| compound | symmetry | system | functional | result |
|---|---|---|---|---|
| Ge4Se3S | P-1, no. 2 | phosphorus substituting for germanium (P_{Ge}), ordered alloy, host site 2i (neighbors: 1 × S, 2 × Se, ⟨d⟩ = 2.53 Å) | HSE | minimum P–S interatomic distance in charge state +1 2.14 Å; displacement of P from the lattice site in charge state +1 0.37 Å; minimum P–Se interatomic distance in charge state -1 2.30 Å; displacement of P from the lattice site in charge state -1 0.83 Å |
| Ge4SeS3 | P-1, no. 2 | phosphorus interstitial (P_{i}), ordered phase of the alloy | r²SCAN+rVV10 | minimum P–S interatomic distance in charge state +3 2.10 Å; minimum P–S interatomic distance in charge state +1 2.09 Å; minimum P–S interatomic distance in charge state -1 2.04 Å |